CrC (Fm-3m): calculated and measured properties

Lattice constant a
- calculated, DFT-LDA: 3.998 Å
- calculated, r2SCAN meta-GGA: 4.138 Å
- calculated, DFT (PBE): 4.102 Å
- calculated, DFT (PBEsol): 4.033 Å
- lab: 4.03 Å (NaCl type)